{"formula": "an antiparallel bilayer of GaSe-type AlTe on InSe in AbbA BaaB stacking", "case": "sites lettered from the bottom, anions in capitals, strained to a common lattice", "xc": "r2SCAN+rVV10", "remark": "not checked against measurements", "VBM relative to the vacuum level above (at 0.19 of the way from Γ to K) [eV]": -5.466, "contribution of layer 1 from the bottom to the valence band maximum [%]": 23, "contribution of layer 2 from the bottom to the valence band maximum [%]": 77, "conduction band minimum at Γ relative to the top vacuum level [eV]": -4.125, "CBM weight on layer 1 from the bottom [%]": 92, "CBM weight on layer 2 from the bottom [%]": 8}
{"formula": "an SnS-type monolayer of GeSe", "case": "at +1% biaxial strain, relaxed from a polar start", "xc": "LDA", "remark": "not checked against measurements", "valence band edge referenced to the upper vacuum level [eV]": -4.595, "conduction band edge with respect to the vacuum level above the slab [eV]": -3.667}
{"formula": "single layer of SnS-type GeS", "case": "-2% strain in the AC direction, ZZ lattice constant fixed, relaxed from a polar geometry", "xc": "r²SCAN", "remark": "not checked against measurements", "valence band edge referenced to the upper vacuum level [eV]": -5.307, "conduction band edge with respect to the vacuum level above the slab [eV]": -3.329}
{"formula": "5-layer stack of BN in Ab Ca Bc Cb Bc stacking", "case": "site order: bottom to top, uppercase = anion", "xc": "r2SCAN+rVV10", "remark": "not checked against measurements", "VBM relative to the vacuum level above (at 0.93 of the way from Γ to K) [eV]": -6.091, "contribution of layer 1 from the bottom to the valence band maximum [%]": 0.00, "contribution of layer 2 from the bottom to the valence band maximum [%]": 1, "contribution of layer 3 from the bottom to the valence band maximum [%]": 21, "contribution of layer 4 from the bottom to the valence band maximum [%]": 44, "contribution of layer 5 from the bottom to the valence band maximum [%]": 34}